crystal & space group & functional & result & experiment \\
\hline
LaRh2Ga2 & P4/nmm & r2SCAN+rVV10 & volume 18.6 A^3/atom & - \\
cesium orthoarsenate & I$\bar{4}$3m & r²SCAN & ΔE$_f$ -1.73 eV atom⁻¹ & Cs3AsO4 (phase not stated): formation enthalpy -1668.5 kJ/mol (298.15 K) \\
Tl2Cu2ZrS4 & C2/m & r²SCAN & ΔE$_f$ -0.90 eV atom⁻¹ & - \\
MgCaNa$_2$Sb$_2$ & Pmc2$_1$ & Boltzmann equation in r2SCAN+rVV10 & directionally averaged lattice thermal conductivity κ$_L$ at 300 K from the r2SCAN phonon BTE 1.32 W m-1 K-1; smallest principal value of the lattice thermal conductivity tensor at 300 K from the Boltzmann transport equation with r²SCAN 0.93 W m-1 K-1; κ$_L$ anisotropy (max/min) at 300 K from the r²SCAN phonon BTE 1.64 & - \\
In$_2$BaTe$_4$ & Cccm & HSE06 & calculated lowest direct bandgap 1.84 eV & - \\
CaEuSnCl6 & P-6 & r2SCAN+rVV10 & peak separation of the ¹¹⁹Sn quadrupole doublet 0.23 mm/s & - \\
wurtzite GaSb & P63mc & r2SCAN+rVV10 & m$_e$* 0.12 m_0 & GaSb (zincblende, F-43m): electron mass 0.041 m_e (295 K) \\
ThMgN$_2$ & P3m1 & r²SCAN & volume 16.2 A^3/atom & - \\